RuTe2 (Pa-3), temperature: 600, bands: hse06, carriers: holes, doping: 21; AMSET (r2SCAN's bands fitted to HSE06's, with spin-orbit coupling); Seebeck coefficient with 10²¹ holes per cm³ at 600 K by AMSET: 145 μV/K